Crystal, Space group, System, Functional, Remark, Ionization energy [eV], expt.
BaAgAsTe3, P21/m, "(110) slab, 3.9 Å film", DFT (r2SCAN), -, 4.91, -
Hg2Zn3Se2Te3, R3m, "(11-20) surface, 8.6 Å film", BEEF-vdW, -, 5.53, -
ordered CdS0.4Se0.6, C2, "(100) slab, 14.2 Å film", DFT (PBEsol), -, 5.75, -
CdS, R3m, "(11-20) surface, 8.2 Å film", TASK, -, 6.36, CdS (P63mc): ionisation energy = 7.21 eV
MgAu2F8, C2/m, "sheet, 2 layers", HSE06+D3, -, 9.58, -
HfZr2S3Se3, -, "neutral sulfur vacancy (next to 1 Hf and 2 Zr) in a sheet, 27-atom cell", mTASK, doubtful, 4.35, -
Sr2Rh intermetallic, -, "thin film exposing the (111) face, about 8 Å thick, with Na for the outermost Sr", DFT (r2SCAN), -, 3.06, -
Bi2S2Se, Immm, "(100) surface, 12.2 Å film", HISS, -, 5.83, -